Calculated properties

* Si4Ge3C (P-43m): PBE DOS within ~0.4 eV of E_F 0.096 states/eV per atom, isotropic shear modulus μ (Hill approximation) 65.11 GPa, E_Hill 157.9 GPa, mixing energy relative to SiGe and SiC in the F-43m structure 268.2 meV/atom, isotropic Poisson ratio (VRH) 0.213, estimated Vickers hardness (empirical correlation) 9.831 GPa